Ti3Ru2Au (space group P4/mmm, No. 123); PBEsol; volume: 15.0 Å³ per atom
Nb4InC2Bi (space group P-6m2, No. 187); PBEsol; lowest optical phonon at the zone centre (negative if imaginary): 64.42 cm⁻¹
NbW3S6Se2 (space group Imm2); LDA (remark: doubtful); density of states within about 0.4 eV of the Fermi level: 0.272 states/eV per atom
IrIn3 (010) (space group Cmcm, No. 63), 9.6 Å slab; HSE06; density of states within about 0.2 eV of the Fermi level: 0.380 states/eV per atom
La3Zn8In3 (space group C2/m, No. 12), magnesium dopant on an indium site (8-fold site), substitution level 1/6; BEEF-vdW; density of states within about 0.4 eV of the Fermi level: 0.557 states/eV per atom
Cs2PdAuO4 (010) (space group Amm2, No. 38), 5.2 Å slab; SevenNet-l3i5 (machine-learned potential); surface energy: 0.13 J/m²
Ni2CuSb (110) (space group Fm-3m, No. 225), 6.3 Å slab; PBEsol; density of states within about 0.2 eV of the Fermi level: 0.609 states/eV per atom
PtAu2Zn (space group P4/mmm, No. 123), indium dopant on a gold site, substitution level 1/16; AM05; density of states within about 0.4 eV of the Fermi level: 0.214 states/eV per atom
LaNiO2 (space group P4/mmm); HISS; density of states within about 0.4 eV of the Fermi level: 0.038 states/eV per atom; spin polarisation near the Fermi level: 64.97 %; largest spin moment on one atom: 1.000 μB
rocksalt NbC, platinum dopant on a niobium site, substitution level 1/27; LDA (remark: doubtful: it includes the strain energy of another functional's geometry); substitution energy: 5.03 eV
Sr2In3Bi2 (100) (space group C2/m, No. 12), 5.6 Å slab; r2SCAN; surface energy: 0.39 J/m²
MnFe (space group P-6m2, No. 187); r2SCAN; density of states within about 0.2 eV of the Fermi level: 1.111 states/eV per atom; mean Fermi velocity: 3.547 10⁵ m/s
MgLaSn (space group I4/mmm), (100) surface, 9.1 Å film; r2SCAN+SOC; density of states within about 0.2 eV of the Fermi level: 0.665 states/eV per atom
SrAcO2I (space group I4mm, No. 107), bromine dopant on an iodine site, substitution level 1/5; HSE06; calculated widest gap near the Fermi level: 4.244 eV; calculated gap between filled and empty levels: 4.244 eV
Ta2WB2, (100) slab, thickness ≈ 12 Å, indices referred to the ordered cell, Mo substituted for the outermost Ta; HSE12s; work function: 4.63 eV
TlCoB2O6 (space group R-3, No. 148); DSH; calculated widest gap near the Fermi level: 4.745 eV; calculated gap between filled and empty levels: 4.745 eV